Calculated properties

We ran DFT-PBEsol on Hf2TaNbN4 (P3m1) (P3m1 order with 20% unlike pairs) and found that its mean density of states in a window of roughly ±0.4 eV centred on E$_{F}$ is 0.271 states/eV per atom.

We ran DFT-PBEsol on BaVO2S (Pmm2) (no spin) (remark: doubtful) and found that its mean density of states in a window of roughly ±0.4 eV centred on E$_{F}$ is 0.607 states/eV per atom.

When hexagonal MoZr$_{5}$N$_{6}$ (#187) is calculated with optB88-vdW, the mean density of states in a window of roughly ±0.4 eV centred on E$_{F}$ is 0.427 states/eV per atom.

When Hf3Nb3Al2C4 (P-3m1) (+0.75% uniaxial strain along [0001]) is calculated with DFT-PBE, the mean density of states in a window of roughly ±0.4 eV centred on E$_{F}$ is 0.316 states/eV per atom, the E$_{strain}$ is 0.562 meV/atom and the stress along the uniaxial loading direction (positive for tension) is 2.025 GPa.

When monoclinic ordered Hf$_{0.5}$Zr$_{0.5}$N (#12) (under uniaxial strain of +3% in the [100] direction, other dimensions fixed) is calculated with DFT-PBE, the mean density of states in a window of roughly ±0.4 eV centred on E$_{F}$ is 0.328 states/eV per atom, the E$_{strain}$ is 13.41 meV/atom and the stress along the uniaxial loading direction (positive for tension) is 11.95 GPa.

We ran BLYP on rhombohedral Al$_{4}$HfZrC$_{5}$ (#160) (pressure: 4.5 GPa) and found that its mean density of states in a window of roughly ±0.4 eV centred on E$_{F}$ is 0.150 states/eV per atom.

We ran DFT-PBE on monoclinic Hg$_{6}$S$_{5}$Se (#12) (remark: doubtful) and found that its mean density of states in a window of roughly ±0.4 eV centred on E$_{F}$ is 0.343 states/eV per atom.

When Hf3NbSe8 (C2/m) is calculated with DFT-PBE (remark: doubtful), the mean density of states in a window of roughly ±0.4 eV centred on E$_{F}$ is 0.318 states/eV per atom.

When VS (Pnma) is calculated with MS2, the mean density of states in a window of roughly ±0.4 eV centred on E$_{F}$ is 0.779 states/eV per atom.

We ran DFT (LDA) on InNaO (P4/mmm) and found that its mean density of states in a window of roughly ±0.4 eV centred on E$_{F}$ is 0.218 states/eV per atom.

When trigonal B$_{2}$NP (#156) (pressure: 2 GPa) is calculated with DFT (LDA) (remark: doubtful: the average over energy may be far from the value at the Fermi level itself, and can even change the other way), the mean density of states in a window of roughly ±0.4 eV centred on E$_{F}$ is 0.225 states/eV per atom.

We ran DFT-PBEsol on monoclinic ordered Co$_{3}$As$_{0.5}$P$_{0.5}$ (#5) ((010) biaxial strain, ε = -1.5%) and found that its mean density of states in a window of roughly ±0.4 eV centred on E$_{F}$ is 1.105 states/eV per atom, its spin polarisation of the electronic states near the Fermi level is -48.41 %, its maximum local spin moment is 1.331 μ_B, its E$_{strain}$ is 4.572 meV/atom and its average in-plane stress (tensile positive) is -4.600 GPa.

When tetragonal Ru$_{2}$Ir$_{3}$Si$_{10}$ (#139) is calculated with WC, the mean density of states in a window of roughly ±0.4 eV centred on E$_{F}$ is 0.458 states/eV per atom.

When orthorhombic Ca$_{3}$Ga$_{8}$ (#71) is calculated with PBE+D3, the mean density of states in a window of roughly ±0.4 eV centred on E$_{F}$ is 0.351 states/eV per atom.

We ran DFT-PBEsol on ZrTa7C8 (I4/mmm) (-1.2% biaxial strain in the (001) plane) (remark: doubtful) and found that its mean density of states in a window of roughly ±0.4 eV centred on E$_{F}$ is 0.290 states/eV per atom.

When monoclinic ZrPt$_{3}$Se$_{8}$ (#12) (uniaxial strain ∥ [001]: -1.5%) is calculated with PBE+D3(BJ), the mean density of states in a window of roughly ±0.4 eV centred on E$_{F}$ is 0.250 states/eV per atom, the E$_{strain}$ is 1.101 meV/atom and the stress along the uniaxial loading direction (positive for tension) is -1.164 GPa.